Zinc-site lithium in ZnGaAlO$_{4}$ [Imma, orthorhombic] (substitution level 1/4) was studied in r2SCAN, where its substitution energy equals 1.48 eV. Silicon-site antimony in YFe$_{2}$Si$_{2}$ [I4/mmm, tetragonal] (substitution level 1/10) was studied in LDA (remark: doubtful: it includes the strain energy of another functional's geometry), where its substitution energy equals 1.44 eV. Within r2SCAN, gold-site cadmium in SrAuSi$_{3}$ [I4mm, tetragonal] (at a (001) biaxial strain of +0.75% (ordered structure's axes), site fraction 1/9) is found to have a substitution energy of 1.43 eV. Ge substituting for Sb in Ga4PAs2Sb [R3m] (1 in 4) was studied in PBE (remark: doubtful: it includes the strain energy of another functional's geometry), where its substitution energy equals 0.25 eV.